Calculations on a defect pair of substitutional Bi and substitutional Zn in Si (silicon) (charge 0, spin 1/2, about Cs symmetry, nucleus: Bi with 3 Si at 2.61 to 2.63 Å and 1 Zn at 2.66 Å, part of the defect, 3.82 Å from the atom with the most spin) with HSE06 (remark: probably depends on the cell's size; rough, as it's sensitive to the k-mesh; the isotropic part lacks core polarization) yield a principal ²⁰⁹Bi hyperfine value (smallest in size) of -60.2 MHz, a principal ²⁰⁹Bi hyperfine value (middle in size) of -87.0 MHz and a principal ²⁰⁹Bi hyperfine value (largest in size) of -87.8 MHz.